Simulation summary

non-crystalline Si$_{3}$N$_{4}$ functionalized with NH$_{2}$ at 4.3 groups/nm² and NH at 4.3 groups/nm², surface Si atom (bonded to 5 N, and to F of the adsorbate; 3.0 Å below the adsorbate-free surface's top heavy atom) beside reacted NF3 (split into N2 (with N from the slab, with no bond to the surface), 2 × F (on Si) and HF (with H from the slab, with no bond to the surface)), coverage 0.86 per nm²
functional: r2SCAN+rVV10
remark: one small patch, and a learned potential made the glass; the surface is metastable, as it has a lower form; other products may be lower
d$_{min}$(Si–N): 1.74 Å
largest bonded Si–N distance: 2.20 Å
d(Si–F_ads): 1.75 Å